PBEsol+U run on CaAgSn3 (I4mm), on the lattice of BaAgSn3 finished: near-Fermi-level density of states (DOS, window half-width ≈ 0.2 eV) = 0.368 states/eV per atom